## Ta$_3$TeI$_7$ in P6$_3$mc, no. 186, sheet, 1 monolayer
r2SCAN+D3(BJ)+SOC results
remark: doubtful
ionization potential (IP): 5.30 eV

## SnVTi$_2$ in P4/mmm, no. 123
r2SCAN results
density of states within about 0.2 eV of the Fermi energy: 0.731 states/eV per atom
average band velocity magnitude at E$_F$: 3.288 10⁵ m/s

## ReMoS$_3$Te in Pm, no. 6, sheet, 1 monolayer
r2SCAN+D3(BJ) results
average distance from each atom to its closest neighbor: 2.448 Å
vertical distance between the top and bottom atoms: 3.520 Å
lattice constant a: 3.208 Å
lattice parameter b: 5.597 Å

## Ni$_3$PdTiZrHfAs$_4$ in P1, no. 1, neutral arsenic monovacancy (7-fold site), vs. pure elements, 33 atoms/cell
r2SCAN results
energy of formation: 3.89 eV